Computed values

PBEsol on HSE06 geometries gives Ga on Si's site next to interstitial Cu in alpha-quartz SiO2 (P3221) (charge +1, spin 1/2, about C1 symmetry, nucleus: Si with 4 O at 1.59 to 1.64 Å, 2.82 Å from the atom with the most spin) (remark: the isotropic part lacks core polarization) an isotropic ²⁹Si hyperfine coupling a of 3.79 MHz and an axial ²⁹Si hyperfine coupling b (A∥ = a + 2b) of 0.64 MHz.

B3LYP-D4/C-PCM gives the first transition state in the aqueous cleavage of the Zn-O bond of Zn(OH)(H2O)2-OIn(OH)2(H2O) (a cluster model of an oxide of In, Ga, Zn or Sn, such as IGZO or ITO) by H2O2 (keeping its O-O bond) (3 further explicit waters, etchant at 1 mol/L, a path on which the metal first binds the new group; at this point: Zn-O forms) a Zn-O distance (bond to the leaving group) of 2.067 Å, a magnitude of the imaginary frequency of 54 cm-1, a Zn-O distance (forming bond) of 2.560 Å and an angle between the forming bond and the bond to the leaving group of 76 degrees.

r2SCAN+rVV10 gives the etch step (*Si)2(*SiF)SiF + CF3(g) → (*Si)(*SiF)SiF(CF3) + *Si• (CF3• breaking the Si-Si back bond) on Si(100)-(2×1), with one F on each dimer atom (1.18 nm² cell) a Si-C distance at the transition state (a bond that the reaction forms) of 2.59 Å and a Si-Si distance at the transition state (a bond that the reaction breaks) of 2.44 Å.

HSE06 on r2SCAN geometries predicts that an O atom (bonded to 2 Ga and 1 Zn; 3.96 Å from the defect) at an O vacancy holding one H (charge -1; as H on metal; the missing O was bonded to 2 Ga and 1 Zn; nearest metals Ga at 1.5 Å, Ga at 1.7 Å, Zn at 2.1 Å, Zn at 3.2 Å and Zn at 3.4 Å) in amorphous In-Ga-Zn oxide (In:Ga:Zn = 1:1:2) (remark: such values missed their lab check; a learned potential made the glass; metals trap two of the electrons, and in HSE06 such forms are almost never as stable as charge +1) has a quadrupole coupling C_Q of ¹⁷O of 5.99 MHz.

PBEsol+SOC + Landauer transport gives Cu at the Σ3 (111)[1-10] symmetric tilt grain boundary in bcc W (interstitial, 5.75 solute atoms per nm²) (remark: the same calculation in r2SCAN missed its lab check on pure metals' clean boundaries; may not be converged) a specific resistance added to the clean boundary's of -0.4 fΩ m², a specific resistance of 1.04 fΩ m², a mean electron reflection probability of 45.2 % and a Landauer conductance per area of 0.4337 ×10¹⁵ S/m².

ωB97M-V/SMD//B3LYP-D4 gives Ge–N bond cleavage in GeF3-NH2 (a cluster model of the oxidized germanium nitride surface) by F⁻ in aqueous solution (3 further explicit waters, etchant at 1 mol/L, associative path) (remark: this method missed its lab check) a Gibbs energy of the fourth transition state relative to the separated reactants (Ge-F forms, 25 °C) of -32.3 kJ/mol, a Gibbs energy of the fourth intermediate relative to the separated reactants (adduct, 25 °C) of -106.2 kJ/mol, a Gibbs energy of the fifth transition state relative to the separated reactants (Ge-N breaks, 25 °C) of -34.0 kJ/mol and a Gibbs energy of the product complex relative to the separated reactants (25 °C) of -93.3 kJ/mol.

r2SCAN predicts that a free-standing 1.11 nm thick (001) film of NiSi (Pnma) (16 atomic layers, both faces Si-terminated and cut 0.59 Å above the next Ni layer, with 5.9 N atoms/nm² adsorbed in an ordered layer on the top face) has a relaxed interlayer spacing (layers 1 and 2 from the top) of 0.771 Å, a relaxed interlayer spacing (layers 2 and 3 from the top) of 0.649 Å and a relaxed interlayer spacing (layers 3 and 4 from the top) of 0.488 Å.

r2SCAN gives an O atom (bonded to 1 In and 2 Ga; 2.36 Å from the defect) at an O vacancy (charge +2; the missing O was bonded to 1 In and 2 Ga; nearest metals Ga at 1.7 Å, In at 2.4 Å, Ga at 2.9 Å, Ga at 3.0 Å and In at 3.4 Å) in amorphous In-Ga-Zn oxide (In:Ga:Zn = 3:2:1) (remark: such values missed their lab check; a learned potential made the glass; includes a lasting rearrangement of the glass) a quadrupole coupling C_Q of ¹⁷O of 4.93 MHz and a field-gradient asymmetry η of 0.57.

r2SCAN predicts that a near-interface O interstitial at HfO2 on GaN(0001) (3.5 Å into the amorphous HfO2 from interface 1, the Ga face, (0001), of GaN against HfO2, bonded to 3 Hf + 1 O at charge 0, bonded to 4 Hf at charge -2) (remark: one site in one model; one charge is only metastable; includes a wider rearrangement of the stack; not converged with the cell's size; the same calculation in HSE06 missed its lab check) has a transition level above valence band of GaN (-1/-2) of -0.14 eV.

r2SCAN gives an O atom (bonded to 2 In and 1 Ga; 2.69 Å from the defect) at interstitial H (charge -1; as H on metal; nearest metals Ga at 1.6 Å, In at 2.0 Å, Zn at 3.0 Å, Ga at 3.1 Å and In at 3.5 Å) in amorphous multicomponent oxide with In, Ga and Zn cations in a mole ratio of 2:3:1 (remark: not checked against measurements; a learned potential made the glass; usually not the lowest form at this charge; includes a lasting rearrangement of the glass; without the cell's charged background, about 0.2 eV higher per unit of positive charge; with the core hole its sign may differ) an initial-state O 1s binding-energy shift (relative to its element's mean in the defect-free film) of -0.19 eV and an initial-state O 1s binding-energy shift (relative to the same atom without the defect) of -0.05 eV.

PBEsol on HSE06 geometries predicts that lanthanum on the hafnium site complexed with magnesium on the hafnium site in ferroelectric orthorhombic hafnium dioxide (charge 0, spin 1/2, about C1 symmetry) (remark: the electron may be partly the host's own) has a net spin on all the Hf atoms of -0.03 electrons, a net spin on all the La atoms of 0.00 electrons, a net spin on all the Mg atoms of 0.00 electrons and a net spin on all the O atoms of 1.03 electrons.

RPBE on rescaled r2SCAN geometries predicts that a free-standing 0.68 nm thick (111) film of ScAl (Pm-3m) (7 atomic layers, both faces Al-terminated) has a density of states at the Fermi level of 0.557 states/(eV atom).